First-principles data

low-density a-InGaZnO4 model with ρ = 5.53 g·cm⁻³, Ga atom (bonded to 4 O; to 5 O without the defect; 2.28 Å from the defect) at an O vacancy (charge +2; the missing O was bonded to 2 Ga and 2 Zn; nearest metals Zn at 2.1 Å, Ga at 2.3 Å, Ga at 2.4 Å, Zn at 2.4 Å and Ga at 2.9 Å) by r²SCAN (remark: not checked against measurements; a learned potential made the glass; without the cell's charged background, about 0.2 eV higher per unit of positive charge; with the core hole its sign may differ) → Ga 1s XPS binding energy shift (initial-state approximation) referenced to the mean of all Ga sites in the defect-free film 1.42 eV, initial-state Ga 1s core-level shift (CLS) from the same atom's binding energy in the pristine structure 0.91 eV